crystal, space group, system, functional, remark, result
indium aluminum antimonide In₂Al₅Sb₇, R3m, -, optB88-vdW, -, calculated smallest direct gap 0.683 eV
Mg-Ag-Al compound MgAgAl, Cmcm, -, GGA-PBEsol, -, volume 18.3 Å3/atom
HfZn, P4/nmm, -, SOGGA, -, volume 17.5 Å3/atom
ScTi2N2, Immm, -, r²SCAN, -, DOS near EF (about ±0.2 eV) 0.505 states/eV per atom; intraband plasma frequency ωp (isotropic average) 3.976 eV; orientationally averaged ρλ figure of merit 12.39 10⁻¹⁶ Ω m²
cadmium zinc oxide CdZn₄O₅, C2/m, -, r2SCAN+D3(BJ), doubtful: it includes the strain energy of another functional's geometry, formation energy per atom -1.47 eV per atom
GaInSSe, P6₃mc, +2.25% [11̄00]/[0001] shear strain, optB88-vdW, -, calculated smallest direct gap 0.729 eV
zinc aluminum bismuth sulfide ZnAlBiS, R3m, -, PET-OMAD-S (machine-learned potential), -, G_Hill 21.57 GPa; Young's modulus (Voigt–Reuss–Hill average) 56.37 GPa; C11 77.25 GPa; C12 35.63 GPa; C13 27.55 GPa; C33 102.5 GPa
PdPtAuCu2, Cm, -, rev-vdW-DF2, -, calculated energy gap 0.00 eV